SiH2Cl2 on the bare AlN(10-10) surface, undissociated, 1.08 molecules/nm² by RPBE-D3//r2SCAN+rVV10 (remark: not checked against measurements; at best metastable, as a reacted form is lower in r2SCAN+rVV10) => adsorption energy (negative if bound) -0.77 eV
imidazole adsorbed on β-Si3N4(0001) with 6.0 F and 6.0 NH per nm², undissociated, 0.67 molecules/nm² by r2SCAN+rVV10 (remark: not checked against measurements) => adsorption energy (negative if bound) -0.59 eV
HBr adsorbed on the Si-terminated (112) surface of tetragonal WSi2 by optB88-vdW//rev-vdW-DF2 (remark: the same calculation in rev-vdW-DF2 missed its lab check) => adsorption energy (negative if bound) -0.34 eV
Mo(C6H6)2 adsorbed on bare Mo(110), coverage 0.89 per nm², intact by rev-vdW-DF2 (remark: the same calculation in r2SCAN+rVV10 missed its lab check; partly dissociated, with a bond stretched by over 18%; at best metastable, as a reacted form is lower in r2SCAN+rVV10) => adsorption energy (negative if bound) -3.06 eV
SiCl2 adsorbed on fluorinated α-Al2O3(0001), with 15.3 bridging F per nm², coverage 0.73 per nm², intact by HSE06-D3//r2SCAN+rVV10 (remark: not checked against measurements) => adsorption energy (negative if bound) -0.42 eV
Ru(0001) with adsorbed CF3 and no other surface species or termination layer, undissociated, 0.99 molecules/nm² by rev-vdW-DF2 (remark: the same calculation in r2SCAN+rVV10 missed its lab check) => adsorption energy (negative if bound) -2.27 eV
H2S adsorbed on GaN(10-10), with one NH2 on each top Ga and one H on each top N, coverage 1.01 per nm², intact by RPBE-D3//r2SCAN+rVV10 (remark: not checked against measurements) => adsorption energy (negative if bound) -0.41 eV
CH4/C49-TiSi2(021) (Si-terminated, a < c < b) by optB88-vdW//rev-vdW-DF2 (remark: the same calculation in rev-vdW-DF2 missed its lab check) => adsorption energy (negative if bound) -0.16 eV
atomic H adsorbed on a free monolayer of MoS2, coverage 0.72 per nm² by r2SCAN+rVV10 (remark: not checked against measurements) => adsorption energy (negative if bound) -0.76 eV, adsorption energy (against half a free H2 molecule) 1.58 eV
Rh(111) with adsorbed RhCl(PF3)2 by optB88-vdW//rev-vdW-DF2 (remark: the same calculation in rev-vdW-DF2 missed its lab check) => adsorption energy (negative if bound) -3.39 eV, formation energy (against Rh(s), HCl(g), HF(g), PH3(g) and H2(g)) -6.41 eV
CF2/O-terminated TiN(111), O filling the next N layer, one in three O bearing H, undissociated, 1.08 molecules/nm² by vdW-DF2 (remark: not checked against measurements; an idealized termination; at best metastable, as a reacted form is lower in r2SCAN+rVV10) => adsorption energy (negative if bound) -0.29 eV
EtSH adsorbed on Si(111), with one CH3 on each top Si atom, undissociated, 0.87 molecules/nm² by HSE06-D3//r2SCAN+rVV10 (remark: not checked against measurements) => adsorption energy (negative if bound) -0.28 eV